We ran HSE06 on IrPS (Pca21) and found that its calculated band-gap energy is 2.6 eV.
When TlGeAs (P-3m1) is calculated with r²SCAN+rVV10, the calculated band-gap energy is 0.0 eV.
We ran r2SCAN on MnHg2In4Sn2 (P2/m) and found that its calculated band-gap energy is 0.0 eV.
We ran HSE06 on maricite-type AgMgVO4 and found that its calculated band-gap energy is 3.9 eV.
We ran HSE06 on SrGe7N10 (Pc) and found that its calculated band-gap energy is 3.7 eV.
We ran r2SCAN on YGe3 (Cmmm) and found that its calculated band-gap energy is 0.0 eV.
We ran DD-r²SCANH with spin-orbit coupling on Mg(XeF2)2(AsF6)2 (Pbam) and found that its calculated band-gap energy is 8.1 eV.
When Zn4Ta2O9 (P-3c1) is calculated with HSE06, the calculated band-gap energy is 4.8 eV.
We ran r2SCAN on VCrAlB2 (Cmcm) and found that its calculated band-gap energy is 0.0 eV.
We ran HSE06 on InAsS3 (Pnma) and found that its calculated band-gap energy is 1.7 eV.
When ZrO2 (Pbca) is calculated with HSE06, the calculated band-gap energy is 5.4 eV. Experimentally, ZrO2 (phase not stated) has a band gap of 5.8 eV.
When NaAlSn5 (P21) is calculated with HSE06, the calculated band-gap energy is 0.7 eV.